Computed values

r²SCAN+rVV10 predicts that one Pt atom on free-standing monolayer 1T-PtSe2 with one Pt vacancy (where it lands from above) (remark: this method missed its lab check) has a height above the sheet's mid-plane of 2.92 Å.